Simulation summary

| Crystal | System | Theory | Remark | Result |
|---|---|---|---|---|
| O-terminated TiN(111) (1 ML of O on the sites of the next N layer, with H on one third of the O atoms) | surface Ti atom (bonded to 3 O, and to N of the adsorbate; 0.6 Å above the adsorbate-free surface's top heavy atom) beside adsorbed atomic N, coverage 1.08 per nm² | r2SCAN+rVV10 | an idealized termination; a bond of the surface opens | length of the shortest titanium–oxygen bond 1.82 angstrom; maximum bond distance r<sub>max</sub>(Ti–O) 1.87 angstrom; bond length between surface Ti and adsorbate N 1.85 angstrom |
| hydroxyl-covered anatase TiO<sub>2</sub>(001) with a terminal OH density of 4.7 × 10¹⁴ cm⁻² | surface Ti atom (bonded to 6 O; 1.5 Å below the adsorbate-free surface's top heavy atom) beside the adsorbed product of the step O-H* + MoO2Cl2 → O-MoO2Cl* + HCl, coverage 0.78 per nm² | r2SCAN+rVV10 | the real surface's full reconstruction is left out; the product may have lower forms | length of the shortest titanium–oxygen bond 1.78 angstrom; maximum bond distance r<sub>max</sub>(Ti–O) 2.26 angstrom |